First-principles data

Within PET-OMat-S (machine-learned potential), Cu in Fm-3m (+1.5% uniaxial strain along [001]) is found to have an energy relative to the unstrained structure of 0.638 meV/atom and an applied uniaxial stress (σ > 0 for tension) of 1.170 GPa.

yttrium scandium gallium nitride (YScGaN3) in Imm2, No. 44 was studied in r²SCAN, where its distance from Ga to its farthest first-shell neighbor equals 2.348 Å.

Within LAK, indium lead iodide (InPbI3) in Cmcm, No. 63 is found to have a CBM effective mass of 0.41 m₀.

Within LDA, intermetallic WRu8 in I4/mmm, No. 139 is found to have a calculated band gap of 0.00 eV.

Within HSE, barium strontium niobium oxide (Ba3Sr2Nb4O15) in P3m1, No. 156 is found to have a lattice constant a of 5.737 Å, a unit cell dimension c of 11.69 Å, a D_calc of 5.972 g/cm3 and an average nearest-neighbor distance of 2.070 Å.

Within MACE-MPA-0+D3(BJ) (machine-learned potential), YLuMg2P2O2 in P2/m, No. 10 is found to have a GH of 59.47 GPa, a polycrystalline Young's modulus (Hill) of 150.2 GPa, a polycrystalline Poisson's ratio ν (Hill average) of 0.263, a longitudinal wave speed cL in a polycrystal of 6.061 km s⁻¹, a polycrystalline shear wave velocity of 3.436 km s⁻¹ and a Debye characteristic temperature from elastic data of 444.6 K.

Within HSE, Na2Li2TiS2O2 in C2/m, No. 12 (at 16 GPa) is found to have an E_onset (α = 10 μm⁻¹) of 2.459 eV, a reflectivity at 589 nm of 23.30 %, a 589 nm refractive index of 2.846, an extinction coefficient at 589 nm of 0.226, a 193 nm refractive index of 2.024 and an extinction coefficient at 193 nm of 1.036.

intermetallic NiCuAl in Imma, No. 74 (at 3 GPa) was studied in r²SCAN, where its distance from Ni to its farthest first-shell neighbor equals 2.400 Å and its volumetric strain equals -1.726 %.

scandium sulfide (Sc6S) in P-31m, No. 162 was studied in LDA, where its DOS near EF (about ±0.2 eV) equals 1.397 states/eV per atom.

Within GGA-PBEsol, ordered In0.5Al0.5Sb in R3m, No. 160 is found to have a lowest ω_opt(Γ) (< 0 if imaginary) of 38.14 cm-1.

Within r²SCAN, lanthanum lithium cadmium arsenide (LaLiCdAs2) in P3m1, No. 156 is found to have a V/N of 24.0 Å^3/atom.

Within r²SCAN, CdHg3S2Te2 in R3m, No. 160 (+2% uniaxial strain along [1-100]) is found to have a lattice constant a of 4.478 Å, a unit cell dimension c of 43.22 Å, a D_calc of 6.965 g/cm3, an average nearest-neighbor distance of 2.661 Å, a shortest center-to-vertex distance in the Hg coordination polyhedron of 2.551 Å and a distance from Hg to its farthest first-shell neighbor of 2.846 Å.